| compound | symmetry | case | method | remark | result |
|---|---|---|---|---|---|
| Re3Ga | Fm-3m, #225 | on the lattice of Mn3Ga | PET-OMat-S (machine-learned potential) | without LO-TO splitting | highest zone-center phonon 300 cm-1 |
| K3RbAg2Sb2 | Pm, #6 | - | MACE-MPA-0 (machine-learned potential) | - | volume 36 Å³/atom |